First-principles data

Calculations on ZrRh2 [Pnma] with DFT (PBEsol) yield a Debye temperature derived from elastic moduli of 319.9 K.
Calculations on Ta4Re3Ir [Pmmm] with r2SCAN meta-GGA yield a Debye temperature derived from elastic moduli of 349.2 K.
Calculations on Cu2GaBS4 [Ama2] with PET-MAD-S 1.6 (machine-learned potential) yield a Debye temperature derived from elastic moduli of 407.3 K.
Calculations on LaCuRuGe2 [F222] with r2SCAN meta-GGA yield a Debye temperature derived from elastic moduli of 281.9 K.